{"compound": "PbTiO3/CaSnO3 on SrZr0.25Ti0.75O3(001)", "method": "a dielectric-dependent hybrid+SOC", "remark": "this method failed a lab check: barrier for electrons", "band offset CBM(CaSnO3) − CBM(PbTiO3) [eV]": 0.665}
{"compound": "face-centered cubic Pt(100) grown on tetragonal SrMoO4(001)", "method": "r²SCAN+rVV10", "remark": "this method failed a lab check: work of separation", "interfacial work of separation [J/m²]": 0.849}
{"compound": "β-(AlxGa1−x)2O3 (x = 0.25)/β-(AlxGa1−x)2O3 (x = 0.75) heterostructure, strained to β-Al0.5Ga1.5O3 (010)", "method": "a dielectric-dependent hybrid+SOC", "remark": "this method failed a lab check: barrier for holes", "band offset VBM(β-Al0.5Ga1.5O3) − VBM(β-Al1.5Ga0.5O3) [eV]": 0.192}
{"compound": "rutile-type RuO2(101) grown on tetragonal Pt2Si(101)", "method": "r²SCAN+rVV10", "interfacial work of separation [J/m²]": 1.48, "d_min (film–substrate) [Å]": 1.69, "contact potential difference Φ(RuO2) − Φ(Pt2Si) [eV]": 0.287}
{"compound": "tetragonal BaNb7O9(001) grown on cubic NaBr(100)", "method": "r²SCAN+rVV10", "d_min (film–substrate) [Å]": 2.74, "interface dipole barrier [eV]": -0.877}
{"compound": "hexagonal AlN(10-10)/B1 MgO(100) junction", "method": "r²SCAN+rVV10 with HSE06 band edges", "band offset VBM(AlN) − VBM(MgO) [eV]": 1.26, "band offset CBM(AlN) − CBM(MgO) [eV]": 0.210, "experiment": "the interface of AlN with MgO: valence band offset = 0.2 eV (AlN's edge is the higher, film, XPS), conduction band offset = 1.5 eV (MgO's edge is the higher, film, XPS)"}
{"compound": "Fm-3m NaBr(100) on P63/mmc InGaO3(11-20)", "method": "r²SCAN+rVV10", "interfacial work of separation [J/m²]": 0.959, "d_min (film–substrate) [Å]": 2.34, "interface dipole barrier [eV]": -0.468}
{"compound": "antifluorite Ir2P(111) grown on trigonal La2O3(0001)", "method": "r²SCAN+rVV10", "d_min (film–substrate) [Å]": 2.13, "interface dipole barrier [eV]": 1.94}
{"compound": "hexagonal YLuO3", "space_group": "No. 194", "method": "an optimally tuned hybrid (PBE-based)", "optimally tuned short-range exact-exchange fraction [%]": 28.0, "quadratic spread of the Wannier function used to tune the functional [Å²]": 1.21}
{"compound": "ZnSc4N3", "space_group": "P63/mmc", "method": "DFT-r2SCAN", "bulk modulus B_0 [GPa]": 138}
{"compound": "orthorhombic NiSi(111) grown on tetragonal GeO2(100)", "method": "r²SCAN+rVV10", "d_min (film–substrate) [Å]": 1.69, "interface dipole barrier [eV]": -0.981}
{"compound": "fcc Cu(111) grown on hexagonal NdGa2(0001)", "method": "r²SCAN+rVV10", "interfacial work of separation [J/m²]": 2.84, "d_min (film–substrate) [Å]": 2.58, "contact potential difference Φ(Cu) − Φ(NdGa2) [eV]": 0.726}
{"compound": "cubic KMgF3(100)/tetragonal LaOF(001) junction", "method": "r²SCAN+rVV10 with HSE06 band edges", "band offset VBM(KMgF3) − VBM(LaOF) [eV]": -3.55, "band offset CBM(KMgF3) − CBM(LaOF) [eV]": -0.147}
{"compound": "tetragonal SnO2(100) grown on t-HfO2(001)", "method": "r²SCAN+rVV10", "interfacial work of separation [J/m²]": 1.98, "d_min (film–substrate) [Å]": 1.99, "interface dipole barrier [eV]": 0.470}
{"compound": "cubic Ti2C(111) contact to orthorhombic AlGaN2(010) [wurtzite (10-10)]", "method": "r²SCAN+rVV10 with HSE06 band edges", "remark": "this method failed a lab check: a barrier's change between two metals on one substrate", "n-type SBH [eV]": 1.85, "p-type SBH [eV]": 2.54}
{"compound": "amorphous Si0.5Y0.5O1.27N0.32/4H-SiC interface", "method": "r²SCAN with hybrid band edges", "remark": "a learned potential made the glass", "valence band offset (hole barrier) [eV]": 1.15}